formula & symmetry & case & functional & result \\
\hline
GeSi2C2Sn & P3m1 & +1.6% uniaxial strain along [11-20], other dimensions held & SevenNet-0 (machine-learned potential) & energy relative to the unstrained structure 2.237 meV/atom; uniaxial normal stress (compression negative) 2.842 GPa \\
ordered InP$_{0.5}$As$_{0.5}$ & P-4m2, no. 115 & ε$_{biax}$ = +1% in the (001) plane & LDA & energy relative to the unstrained structure 1.331 meV/atom; ⟨σ$_∥$⟩ (tension positive) 0.767 GPa \\